Computed values

GGA-PBEsol predicts that a neutral vacancy on the Cd sublattice (next to 2 S and 2 Se) in Cd<sub>3</sub>S<sub>2</sub>Se [Imm2, no. 44] (30-atom supercell, elemental reference states) has a defect formation energy of 3.33 eV. HSE gives a neutral Al-on-P antisite (site 2 of 2) in ordered AlP<sub>0.5</sub>As<sub>0.5</sub> [R3m, no. 160] (supercell of 32 atoms) a calculated gap between filled and empty levels of 0.000 eV and a largest spin moment on one atom of 0.203 μB. vdW-DF-C09 gives the NbMoPd<sub>2</sub>Si<sub>2</sub> (100) surface [Pmn2<sub>1</sub>, no. 31] (7.4 Å thick) a density of states within about 0.2 eV of the Fermi level of 0.728 states/eV per atom. HSE06@PBE predicts that Rb<sub>2</sub>SnBr<sub>2</sub>Cl<sub>4</sub> [I4/mmm, no. 139] has a calculated band gap of 3.08 eV. GGA-PBEsol predicts that Sb<sub>4</sub>AsPS<sub>4</sub> [Cm, no. 8] has a volume of 22.8 Å³ per atom. DFT-LDA gives the ordered Sc<sub>0.5</sub>In<sub>0.25</sub>Ga<sub>0.25</sub>N (110) surface [P4/mmm, no. 123] (4.5 Å thick) (remark: doubtful: it includes the strain energy of another functional's geometry) a surface energy of 1.18 J/m². r²SCAN predicts that the Cd (001) surface [I4/mmm, no. 139] (4.3 Å thick) has a calculated band gap of 0.00 eV. In experiments on bulk Cd (P63/mmc), the band gap is 0 eV (a metal, no gap). PET-OMat-S (machine-learned potential) predicts that L12 NbZn<sub>3</sub> has an energy of formation of -0.17 eV per atom. HSE gives the ordered Sn<sub>0.25</sub>Si<sub>0.75</sub> (11-20) surface [P3m1, no. 156] (H-capped slab of thickness 6.0 Å) a calculated smallest direct gap of 3.059 eV. GGA-PBE predicts that the ordered Ta<sub>0.5</sub>Nb<sub>0.5</sub>C (10-10) surface [R-3m, no. 166] (4.6 Å thick) has a density of states within about 0.2 eV of the Fermi level of 0.484 states/eV per atom. PBE+D3(BJ) gives ordered In<sub>0.5</sub>Ga<sub>0.5</sub>S<sub>0.5</sub>Se<sub>0.5</sub> [R3m, no. 160] a volume of 25.2 Å³ per atom. GGA-PBE gives a neutral O self-interstitial in rutile MoO<sub>2</sub> [P4<sub>2</sub>/mnm, no. 136] (24-atom simulation cell, O-rich chemical potentials) (remark: doubtful) a defect formation energy of 0.09 eV. r²SCAN predicts that a neutral Va_Mg center (next to 2 As and 3 Br) in Mg4AsBr3Cl2 [P31m, trigonal] (30 atoms per supercell) has a net spin moment of the cell of 2 μB and a largest spin moment on one atom of 0.365 μB. r²SCAN gives a neutral vacancy on the C sublattice (site 4 of 5) in TiSi<sub>4</sub>C<sub>5</sub> [R3m, no. 160] (supercell of 40 atoms) a mean outward shift of the defect site's first shell of neighbours of -0.081 Å and a largest shift of a host atom of 0.093 Å. MACE-MPA-0 (machine-learned potential) gives the (10-10) surface of HfNi2Sb [P63/mmc] (10.8 Å film) a surface energy of 1.87 J/m². GGA-PBEsol gives a (0001) film of Ti3Pb (about 10 Å thick, with Sn for the outermost Pb) a work function of 4.31 eV. GGA-PBEsol gives ordered Hf<sub>0.5</sub>ZrTi<sub>0.5</sub>N [Amm2, no. 38] a lattice constant a of 3.197 Å, a lattice constant b of 7.618 Å, a lattice constant c of 7.215 Å, a density of 8.255 g/cm³, a mean distance to the nearest neighbour of 2.165 Å and a shortest distance between two atoms of 2.101 Å. PET-OMat-S (machine-learned potential) gives Al2B2PN3 [P3m1] (remark: doubtful: the cell and its end members may not have kept one structure) an energy of mixing from AlBN2 and AlBP2 in the P3m1 structure of -8.921 meV/atom. GGA-PBE predicts that ordered ZnSe<sub>0.25</sub>Te<sub>0.375</sub>S<sub>0.375</sub> [Pm, no. 6] has a mean electron mass of 0.11 electron masses. PBE+D3(BJ) predicts that 3R-ZrCl2 [R3m] has an energy of formation of -1.84 eV per atom. Experiment gives ZrCl2 (phase not stated) a formation enthalpy of -124 kcal/mol, or -1.79 eV/atom. GGA-PBEsol gives the rock salt InN (001) surface [Fm-3m, no. 225] (16.3 Å thick) (remark: doubtful) a work function of 4.29 eV. GGA-PBEsol predicts that BaRh<sub>2</sub>AsP [I4mm, no. 107] has a lattice constant a of 3.974 Å, a lattice constant c of 12.75 Å, a density of 7.410 g/cm³, a mean distance to the nearest neighbour of 2.560 Å and a shortest distance between two atoms of 2.327 Å. SevenNet-l3i5 (machine-learned potential) predicts that M'-type LuTaO<sub>4</sub> has an energy of formation of -3.29 eV per atom. GGA-PBEsol gives a neutral Al vacancy in RbKAl2F8 [Cmmm] (24-atom cell, from the pure elements) a defect formation energy of 16.26 eV. PET-MAD-S 1.6 (machine-learned potential) predicts that the Fe<sub>2</sub>S<sub>3</sub> (0001) surface [R-3c, no. 167] (6.9 Å thick) has a surface energy of 1.48 J/m². r²SCAN predicts that ordered PtSe<sub>0.5</sub>S<sub>0.5</sub>Te [P3m1, no. 156] has a calculated band gap of 0.00 eV. GGA-PBEsol gives Si substituting for Ga in a sheet of GaSe (1 in 18) (remark: doubtful) a net spin moment of the cell of 0.492 μB and a largest spin moment on one atom of 0.026 μB. DFT-LDA gives the (11-20) surface of ZrMoN2 [P-6m2] (6.0 Å film) a density of states within about 0.2 eV of the Fermi level of 0.918 states/eV per atom. r²SCAN predicts that SnRuSr2O6 [I4/m] (remark: not the ground state; doubtful: it includes the strain energy of another functional's geometry) has an energy of formation of -2.22 eV per atom. GGA-PBEsol predicts that the TiTaC<sub>2</sub> (11-20) surface [R-3m, no. 166] (6.2 Å thick) has a mean distance to the nearest neighbour of 2.082 Å, a distance between the film's outermost nuclei of 4.623 Å and a shortest distance between two atoms of 2.045 Å. r²SCAN predicts that the MoSiC<sub>2</sub> (11-20) surface [P3m1, no. 156] (6.2 Å thick) has a mean distance to the nearest neighbour of 1.873 Å, a distance between the film's outermost nuclei of 4.942 Å and a shortest distance between two atoms of 1.792 Å. GGA-PBEsol gives a neutral Pt vacancy in ThPt2Si2 [Immm] (under -1.2% of biaxial strain in the (100) plane, 25-atom cell, from the pure elements) a defect formation energy of 1.52 eV.